Relaxed structures from a DFT study of La on Ga's site in Ga3AlP4 (P-43m)

They can include metastable forms and reference structures, such as a clean host or a free molecule. Learned potentials proposed many of the starting structures, and made any amorphous part.

A periodic cell (Al6Ga17LaP24, charge -2), relaxed in DD-RSH-CAM with forces of up to 0.15 eV/Å left:
48
Lattice="-5.4595 -5.4595 5.4595 -5.4595 5.4595 5.4595 -5.4595 0 -10.9189" pbc="T T T"
P -9.5 -1.481 -6.832
P -6.965 1.002 -6.669
Ga -8.204 -2.895 -5.404
Al -5.377 -0.124 -5.437
Ga -8.265 2.52 -5.424
P -6.758 -1.483 -4.112
P -12.191 4.069 -4.143
P -9.726 -3.968 -3.97
P -9.617 1.256 -4.042
Ga -2.703 -0.079 -2.784
Ga -8.037 -0.006 -2.774
Ga -10.932 2.666 -2.704
La -11.52 -2.114 -2.198
P -14.921 -1.41 -1.404
P -4.068 -1.371 -1.361
P -12.253 1.244 -1.377
P -6.719 1.383 -1.414
P -9.499 4.07 -1.445
P -9.199 -1.207 -1.172
Ga -8.135 2.722 -0.08
Ga -8.042 -2.787 0.019
Al -16.264 0.025 0.007
Al -5.435 -0.033 -0.018
Al -10.76 0.053 0.061
P -12.286 -1.4 1.215
P -9.513 -4.131 1.319
P -4.05 1.332 1.314
P -6.777 4.089 1.286
P -6.74 -1.389 1.399
P -9.464 1.416 1.395
Ga -10.92 -2.707 2.602
Ga -13.683 0.056 2.594
Ga -5.396 2.766 2.647
Ga -2.748 -0.128 2.652
Ga -8.12 -0.039 2.711
Ga -5.443 -2.763 2.757
Ga -10.882 2.703 2.768
P -6.773 -4.213 4.039
P -9.579 -1.389 3.968
P -12.244 1.277 4.045
P -6.759 1.418 3.989
Ga -8.221 -2.813 5.263
Al -5.409 0.021 5.279
Al -10.869 -0.054 5.385
Ga -8.105 2.742 5.407
P -7.012 -1.203 6.355
P -9.582 1.419 6.727
Ga -8.24 0.035 8.002

A periodic cell (Al6Ga17LaP24, charge +1, atomic moments summing to 0.6 μB), relaxed in r2SCAN:
48
Lattice="-5.4595 -5.4595 5.4595 -5.4595 5.4595 5.4595 -5.4595 0 -10.9189" pbc="T T T"
P -9.579 -1.436 -6.794
P -7.069 0.983 -6.449
Ga -8.167 -2.763 -5.411
Al -5.379 -0.133 -5.316
Ga -8.236 2.719 -5.347
P -9.495 -4.18 -4.104
P -12.244 4.084 -4.093
P -6.817 -1.438 -3.999
P -9.575 1.349 -4.015
La -11.489 -2.681 -2.758
Ga -8.15 -0.011 -2.677
Ga -2.713 -0.021 -2.713
Ga -10.93 2.733 -2.684
Ga -5.46 2.705 -2.746
P -14.96 -1.409 -1.399
P -4.077 -1.365 -1.344
P -9.493 -1.324 -1.291
P -12.268 1.354 -1.341
P -6.785 1.369 -1.341
P -9.531 4.068 -1.347
Ga -8.172 -2.733 0.024
Al -16.31 -0.033 -0.008
Al -10.871 0.014 0.038
Al -5.426 -0.002 0.015
Ga -8.169 2.712 0.011
P -9.521 -4.105 1.394
P -12.255 -1.38 1.369
P -6.817 -1.343 1.373
P -9.547 1.395 1.398
P -4.034 1.369 1.382
P -6.814 4.105 1.352
Ga -5.513 -2.715 2.737
Ga -2.769 -0.121 2.738
Ga -8.176 0.02 2.715
Ga -5.439 2.758 2.671
Ga -13.621 -0.032 2.752
Ga -10.908 2.694 2.805
P -9.589 -1.342 4.036
P -6.807 1.438 4.027
P -6.795 -4.123 4.108
P -12.289 1.344 4.126
Ga -8.255 -2.751 5.339
Al -5.384 0.125 5.348
Al -10.918 0.002 5.462
Ga -8.164 2.744 5.457
P -7.166 -0.931 6.4
P -9.604 1.437 6.812
Ga -8.276 0.132 8.21
